DFT results

Na₆AsPS₄Se₄ (P1), +1% biaxial strain in the (001) plane
functional: DFT (PBEsol)
volume: 22.8 Å³/atom

SrAu2 (P6/mmm)
functional: r2SCAN meta-GGA
lowest optical-branch frequency at the BZ center (negative for an imaginary mode): 49.84 1/cm

MoW₃O₁₂ (P4/mmm)
functional: DFT-LDA
bulk modulus B: 253 GPa

H2Hg2SiO5 (Imm2)
functional: revTPSS
electron band mass: 0.34 m_0